Simulation summary

Si: the Si(001) surface with 1 Cl, 1 Ge and 3 Si added, structure e44e27
functional: PBEsol
energy from the start: -0.44 eV